First-principles data

Q: What does HSE06@PBE give for the ordered MgS0.5Se0.5(11-20) surface (P3m1, #156) (6.2 Å slab)?
A: The calculated electronic band gap is 3.9 eV.

Task: estimate the LDA result for PdAsP (Cc, #9).
Answer: polycrystalline shear modulus in the Voigt-Reuss-Hill approximation 55.16 GPa, Hill Young's modulus E_H 142.1 GPa, maximum zone-centre phonon frequency ω_max of the modelled cell 412.1 cm^-1, mixing enthalpy with respect to C2/c PdAs2 and C2/c PdP2 20.77 meV/atom, Poisson's ratio (Voigt–Reuss–Hill average) 0.288 and longitudinal sound velocity v_l (polycrystalline) 5.244 km/s

Task: estimate the GGA-PBEsol result for substitutional P on the O site (site 2 of 3) in Te2GeO6 (P21/c, #14) (1 in every 24 substituted).
Answer: net spin magnetization integrated over the cell 1 μB and largest local magnetic moment (spin contribution) 0.379 μB

Q: What does GGA-PBEsol give for the (10-10) surface of TiNbC2 (R-3m) (4.5 Å film)?
A: The mean nearest-neighbor separation is 2.024 Å, the film thickness t from the outermost nuclear positions is 3.396 Å and the minimum atomic pair distance r_min is 1.999 Å.

Q: What does HSE06@PBE give for the (100) surface of SiHfO4 (P4/nbm) (10.1 Å film)?
A: The conduction band minimum below the vacuum level is 2.9 eV.

Q: What does GGA-PBEsol give for CoNiB (Fmmm, #69)?
A: The calculated electronic band gap is 0.0 eV.

Q: What does GGA-PBEsol give for the (100) surface of MnP (Pnma) (10.3 Å film)?
A: The mean nearest-neighbor separation is 2.252 Å, the film thickness t from the outermost nuclear positions is 9.522 Å and the minimum atomic pair distance r_min is 2.240 Å.

Q: What does r²SCAN give for the RuIrCo3(110) surface (I4mm, #107) (3.7 Å slab) (remark: doubtful: it includes the strain energy of another functional's geometry)?
A: The specific surface energy is 2.6 J/m2.

Task: estimate the GFN1-xTB (tight binding) result for substitutional As on the P site in BP (Imm2, #44) (-1.2% biaxial strain in the (110) plane, 1/16 doping).
Answer: calculated largest E_g near the Fermi energy 1.701 eV and calculated HOMO-LUMO gap 1.701 eV
In experiments on undoped BP (F-43m), the band gap is 2.1 eV.

Task: estimate the PBE+D3 result for the Cd2HgSSe2(100) surface (Imm2, #44) (4.3 Å slab) (remark: doubtful: it includes the strain energy of another functional's geometry).
Answer: specific surface energy 0.4 J/m2

Q: What does PBE+D3(BJ) give for a sheet of ZrPtS2Se2 (Pm) (4 layers) (remark: doubtful)?
A: The conduction band minimum below the vacuum level is 4.8 eV.

Q: What does HSE06@PBE give for a sheet of Sb2Ge3O9 (P63/m, #176) (1 layer thick)?
A: The calculated lowest direct bandgap is 5.645 eV.